Formula; Space group; System; Method; Result
Pb4Sn3S5Se2; Cm, No. 8; In substituting for Sn (In_Sn) (site 1 of 3), 1 in every 9 substituted; DFT (PBEsol); substitution energy 0.28 eV
B3Si; Imma, No. 74; Mn substituting for Si (Mn_Si) (site 1 of 2), 1 in every 16 substituted; r2SCAN+rVV10; "total spin magnetic moment of the cell 3 μB; highest spin magnetic moment among all atomic sites 3.243 μB"